First-principles data

- (001) Al surface, 10.0 Å film: r2SCAN γ_surf 1.10 J/m2; vs experiment: Al (Fm-3m): mean surface energy = 0.98 J/m² (crystal-vapor)
- (010) V₃B₄ surface [Immm, #71], 4.5 Å film: LDA (remark: doubtful: it includes the strain energy of another functional's geometry) γ_surf 4.68 J/m2
- (100) Ti₃Ga surface [Pmmn, #59], 9.2 Å film: WC (remark: doubtful: it includes the strain energy of another functional's geometry) γ_surf 2.01 J/m2
- (110) CsKSiH₆ surface [F-43m, #216], 11.4 Å film: r2SCAN γ_surf 0.18 J/m2
- (001) Sc₂ZnN surface [Cmcm, #63], 13.3 Å film: HSE12s (remark: doubtful: it includes the strain energy of another functional's geometry) γ_surf 1.43 J/m2
- (11-20) CoAu₂AgIn surface [P3m1, #156], 8.7 Å film: PET-OMat-S (machine-learned potential) (remark: doubtful: the cells may differ in a second way, such as a distortion that only some of them made, so their differences needn't come from the stated change) γ_surf 0.79 J/m2
- (10-10) RbVBr₃ surface [P6₃/mmc, #194], 6.3 Å film: SevenNet-0 (machine-learned potential) γ_surf 0.04 J/m2
- (010) Sr₂Ni₂Sn₂N surface [C2/m, #12], 8.3 Å film: PBEsol γ_surf 1.11 J/m2
- (001) La₃NiCu₃ surface [C2/m, #12], 14.5 Å film: vdW-DF (remark: doubtful: it includes the strain energy of another functional's geometry) γ_surf 1.08 J/m2
- Pt4Cu3Al [C2/m], (100) surface, 7.9 Å film: r2SCAN γ_surf 2.00 J/m2
- (11-20) Ti₃AgS₆ surface [R-3, #148], 11.7 Å film: r2SCAN+D3(BJ)-ATM γ_surf 0.67 J/m2
- (100) ordered Sc₀.₄In₀.₂Ga₀.₄N surface [C2/m, #12], 10.4 Å film: PBEsol γ_surf 1.55 J/m2
- (001) NaSO₂ surface [P2/c, #13], 11.5 Å film: PBEsol γ_surf 0.47 J/m2
- Cu2SiS3 [Imm2], (010) surface, 10.8 Å film: HISS (remark: doubtful: it includes the strain energy of another functional's geometry) γ_surf 0.28 J/m2
- Ag2SnTiS4 [Pmn21], (010) surface, 13.1 Å film: HSE06 γ_surf 0.12 J/m2
- (10-10) Sc₃CoGa₃Sn₂ surface [P-62m, #189], 12.0 Å film: PBEsol γ_surf 1.02 J/m2
- (10-11) IrPt surface [R-3m, #166], 4.7 Å film: PBEsol γ_surf 2.43 J/m2
- (110) orthorhombic IrSi surface, 7.0 Å film: r2SCAN+D3(BJ) (remark: doubtful: it includes the strain energy of another functional's geometry) γ_surf 2.64 J/m2
- AgCu5 [Cmmm], (010) surface, 21.9 Å film: HSE06 (remark: doubtful: it includes the strain energy of another functional's geometry) γ_surf 1.40 J/m2
- NbNi4 [Imma], (001) surface, 6.1 Å film: MACE-MPA-0 (machine-learned potential) γ_surf 2.08 J/m2
- (11-20) Mn₂Fe₄Co surface [R3m, #160], 4.9 Å film: PET-OMat-S (machine-learned potential) γ_surf 2.59 J/m2
- (100) Zr₂Sb surface [I4/mmm, #139], 8.2 Å film: HSE06 (remark: doubtful: it includes the strain energy of another functional's geometry) γ_surf 1.64 J/m2
- (10-10) Rh₂Pt₇ surface [P-31m, #162], 8.2 Å film: r2SCAN γ_surf 2.22 J/m2
- CaPt2GaSn [P4/nmm], (101) surface, 7.9 Å film: r2SCAN+SOC (remark: doubtful: it includes the strain energy of another functional's geometry) γ_surf 0.93 J/m2
- (110) half-Heusler TmAuSn surface, 4.7 Å film: MACE-MPA-0 (machine-learned potential) γ_surf 1.01 J/m2
- SrSnS2 [Cm], (010) surface, 11.7 Å film: LDA (remark: doubtful: it includes the strain energy of another functional's geometry) γ_surf 0.34 J/m2
- (10-11) Ba₂SeH₂ surface [P-3m1, #164], 6.9 Å film: r2SCAN γ_surf 0.72 J/m2
- (001) SrCuSn₂ surface [Cmcm, #63], 4.5 Å film: PBEsol γ_surf 0.80 J/m2
- (100) Co₂Pt₂Ni₅ surface [C2/m, #12], 10.2 Å film: WC (remark: doubtful: it includes the strain energy of another functional's geometry) γ_surf 3.11 J/m2
- (010) ordered Cd₀.₂₅Zn₀.₇₅Se₀.₅Te₀.₅ surface [Cm, #8], 4.2 Å film: PBEsol γ_surf 0.26 J/m2
- Ti2Ni3Cu [P-3m1], (11-20) surface, 8.3 Å film: HSE06 (remark: doubtful: it includes the strain energy of another functional's geometry) γ_surf 1.88 J/m2
- (100) FeCo₄Ni₈ surface [C2/m, #12], 11.6 Å film: EAM (force field) γ_surf 2.19 J/m2